Calculated properties

Compound, Space group, Method, E_form [eV per atom]
CoAl3O6, R3, r2SCAN+U, -2.83
Sr2NiH2O2, I4/mmm, DFT (r2SCAN), -1.71
monoclinic lead copper oxide PbCu2O2, "C2/c, monoclinic", DFT (PBE), -0.68
orthorhombic radium thorium bromide RaThBr6, "Cmme, orthorhombic", r2SCAN+rVV10, -2.12
tetragonal RbICl, "P42/m, tetragonal", DFT (PBE), -1.28
rhombohedral RbMg(O2)3, "R-3, rhombohedral", DFT (r2SCAN), -0.97
monoclinic NaHfON, "P21/m, monoclinic", DFT (r2SCAN), -2.21
tetragonal AgBaTeF, "P4/nmm, tetragonal", r2SCAN+rVV10, -2.21